Calculated properties

The (100) face of CdRb₂F₂Cl₂ (I4/mmm) (11.4 Å film) was studied in PBEsol, where its E_vac − E_VBM equals 6.01 eV. The (11-20) face of Au₂Sb (P6₃/mmc) (6.2 Å film) was studied in HSE06, where its electronic density of states near the Fermi level (within about 0.2 eV) equals 0.411 states/eV per atom.